Calculated properties

- HfO2(-111) (monoclinic, fluorinated surface, 18.3 F/nm²), reaction Hf(NMe3)* + NMe3(g) → Hf(NMe3)2* at a top Hf atom (originally bonded to 6 F; already out on the surface, 6.3 Å from its lattice site), on a reconstructed surface, cell area 1.31 nm²: RPBE//r2SCAN+rVV10 (remark: not checked against measurements; includes a rearrangement of the surface; the surface has many rebuilt forms, and lower ones may exist; the surface is metastable, as it has a lower form) reaction energy of ligand uptake 0.03 eV
- HfF4(100), reaction Hf(NH2)2* + F* + NH3(g) → Hf(NH2)3* + HF(g) at a top Hf atom (originally bonded to 6 F), 1.52 nm² cell: rev-vdW-DF2//r2SCAN+rVV10 (remark: not checked against measurements) reaction energy of ligand uptake 0.88 eV